Simulation summary

[r2SCAN] Nb-atom interstitial in amorphous SiCN:H film material with hydrogen concentration of 39 at.%, charge state +3, averaged over the lowest-energy site in each cell (remark: this method missed its lab check; the glass is a bond-switching model): NN distance around Nb = 1.93 angstrom
[PBEsol ΔSCF on r2SCAN+rVV10 geometries] OH-covered β-Ga2O3(010) (terminal hydroxyl density 5.8 nm⁻², bridging hydroxyl density 5.8 nm⁻²), surface Ga atom (bonded to 4 O, and to S of the adsorbate; 1.9 Å below the adsorbate-free surface's top heavy atom) beside the adsorbed product of the step OH* + H2S → SH* + H2O, adsorbate coverage of 0.73 per nm² (remark: its lab check passed, but had no case like this; its calibration, in a metal, may not carry over; the product may have lower forms): Ga 2p3/2 core-level binding energy (CLBE, from the surface's pre-adsorption vacuum level, aligned to one measured peak) = 1122.33 eV
[HSE06 on r2SCAN geometries] amorphous Ga-Zn-O with Ga:Zn = 1:1, O atom (bonded to 1 Ga and 3 Zn; 3.04 Å from the defect) at an O vacancy (charge 0; the missing O was bonded to 1 Ga and 2 Zn; nearest metals Ga at 1.5 Å, Zn at 1.6 Å, Zn at 1.7 Å, Zn at 3.5 Å and Zn at 3.6 Å) (remark: such values missed their lab check; a learned potential made the glass): electric quadrupole coupling constant C_Q of the O-17 nucleus = -2.74 MHz
[r2SCAN] a-In–Ga–Zn–O with cation ratio In:Ga:Zn = 2:3:1, O atom (of a hydroxyl; neighbours Zn at 1.99 Å (which has 5 O), In at 2.12 Å (5 O); H at 0.984 Å; 0.98 Å from the defect) at interstitial H (charge -1; as a hydroxyl; nearest metals Zn at 2.4 Å, Ga at 2.6 Å, In at 2.7 Å, In at 2.8 Å and Ga at 3.0 Å) (remark: such values missed their lab check; a learned potential made the glass; it may ionize in a larger cell; metals trap two of the electrons, and in HSE06 such forms are almost never as stable as charge +1): electric quadrupole coupling constant C_Q of the O-17 nucleus = -5.12 MHz, η (EFG) = 0.52
[LDA] KTaO3 perovskite, (110) film at +2% biaxial strain, space group Cmm2, pseudocubic axes a ≤ b, single domain at 0 K and fixed strain (remark: the same calculation in r2SCAN+rVV10 missed its lab check; the cell is polar, so this may be a frozen ferroelectric's response; the soft mode is very sensitive to the pseudopotentials): lowest eigenvalue of ε(0) = 47.9, median eigenvalue of the static permittivity tensor εs = 111, static dielectric constant εs (largest principal component) = 147
[PBEsol on r2SCAN geometries] Ni-Al compound Ni2Al3 [#164], vacancy-mediated indium diffusion, substituting for Al, as a complex with a vacant Al site (remark: the same calculation in r2SCAN missed its lab check; an upper bound): diffusion activation energy at constant vacancy concentration = 0.54 eV
[rev-vdW-DF2//r2SCAN+rVV10] β-ZrF4(100) bearing one additional ZrF4 unit, reaction Zr* + 4 F* + 4 HCOOH(g) → Zr(HCOO)4(g) + 4 HF(g) at the added Zr atom (originally bonded to 6 F), periodic surface cell, 1.54 nm² in area (remark: r2SCAN+rVV10 missed its lab check on which materials etch): overall reaction energy, normalized per atom removed = 2.38 eV
[PBEsol at r2SCAN's lattice] 3C-SiC [#216], B(Si)–O(C) pair, 3C structure, +1 charge state, C3v site symmetry: average B–C bond length over 3 bonds to the defect B = 1.630 angstrom, average O–Si bond length over 3 bonds to the defect O = 1.855 angstrom
[TASK on r2SCAN geometries] AlSb (F-43m) with Mg replacing 1.56% of the Al atoms (2.7×10²⁰ cm⁻³), periodically repeated neutral impurity, at the pure host's r2SCAN+rVV10 lattice constants, SOC not included (remark: the same calculation in HSE06 missed its lab check): calculated energy gap change due to doping, between the band edges of host character = -0.024 eV
[r2SCAN on HSE06 geometries] InGaZnO4 (indium gallium zinc oxide) [#10], Sn(Ga)–Zn(Ga) pair, Ga and Zn ordered in rows, charge +1, spin 1/2, about C1 symmetry, nucleus: In with 6 O at 2.15 to 2.23 Å, 4.64 Å from the atom with the most spin: ¹¹⁵In nuclear quadrupole coupling constant = 176 MHz, atomic spin population (Voronoi partitioning) = -0.001 electrons
[r2SCAN] polar orthorhombic Hf0.5Zr0.5O2 (space group 29) with a cation-site Ce fraction of 12.5%, biaxially strained (0%) (001) film, single Hf14Zr14Ce4O64 SQS, coherent polarization reversal through the tetragonal structure (remark: the same calculation in r2SCAN+rVV10 missed its lab check; real films switch at far lower fields): forward-switching intrinsic Ec, from the steepest gradient of the energy–polarization path = 10.0 MV/cm, backward-switching intrinsic Ec, from the steepest gradient of the energy–polarization path = 9.7 MV/cm
[r2SCAN+rVV10 on rescaled r2SCAN geometries] Ni-Al compound Ni3Al [#221], bromine trapped by the nickel vacancy, Br coordinated by 8 Ni and 4 Al, vacancy formation energy included, Br referenced to Br2 gas and removed Ni to elemental Ni (remark: not checked against measurements; run without spin, though r2SCAN would give the crystal moments): E_sol (no ZPE) = 2.68 eV, energy of dissolution (r2SCAN ZPVE included) = 2.70 eV